First-principles data

According to PBE0-D3(BJ)//ωB97X-D3(BJ), the gas-phase dissociation MeSH → SMe + H (parent molecule: methanethiol) (remark: not checked against measurements) has a bond cleavage energy at 0 K of 3.54 eV.

According to r²SCAN-D4//ωB97X-D3(BJ), the gas-phase dissociation NbMe5 → NbMe4 + CH3 (remark: not checked against measurements) has a bond cleavage energy at 0 K of 1.84 eV.

At the r²SCAN-D4//ωB97X-D3(BJ) level, the reaction BrF₂(g) → BrF(g) + F(g) (remark: not checked against measurements) shows a bond cleavage energy at 0 K of 1.72 eV.

At the r²SCAN-D4//ωB97X-D3(BJ) level, the gas-phase dissociation PMe2(OSiMe3) → PMe2 + OSiMe3 (remark: not checked against measurements) shows a bond cleavage energy at 0 K of 4.00 eV.

At the B2GP-PLYP-D3(BJ)//ωB97X-D3(BJ) level, the gas-phase dissociation LaCp → La + Cp (remark: not checked against measurements; a ground state's spin is unsure; spin-contaminated; an atom's spin-orbit lowering may be too small) shows a bond cleavage energy at 0 K of 4.29 eV.

According to CCSD(T)//ωB97X-D3(BJ), the GeCl(OH)₂ + OH dissociation channel of the isolated GeCl(OH)₃ molecule (remark: not checked against measurements) has a bond cleavage energy at 0 K of 4.48 eV.

At the B2GP-PLYP-D3(BJ)//ωB97X-D3(BJ) level, the gas-phase dissociation B(SMe)3 → B(SMe)2 + SMe (remark: not checked against measurements) shows a bond cleavage energy at 0 K of 4.19 eV.

According to r²SCAN-D4//ωB97X-D3(BJ), the reaction ReO₃Cl(g) → ReO₃(g) + Cl(g) (remark: not checked against measurements) has a bond cleavage energy at 0 K of 4.39 eV.